DFT results

Neutral Va_Rh in Mg2ZrRh in C2/m (32-atom cell, from the pure elements) was studied in SCAN+rVV10 (remark: doubtful: it includes the strain energy of another functional's geometry), where its energy of formation equals 2.45 eV.
Neutral Va_I (site 1 of 3) in Na4AgI5 in R-3m (30-atom cell, from the pure elements) was studied in WC (remark: doubtful: it includes the strain energy of another functional's geometry), where its energy of formation equals 4.03 eV.
Within DFT (PBEsol), neutral Va_Ni in inverse spinel NiMn2O4 in Imma (28-atom cell, from the pure elements) (remark: doubtful: the cell isn't fully relaxed) is found to have an energy of formation of 0.70 eV.
A neutral V-on-Ac antisite in AcZn2VN4 in I-42m (32-atom cell, from the pure elements) was studied in DFT (r2SCAN), where its energy of formation equals 3.03 eV.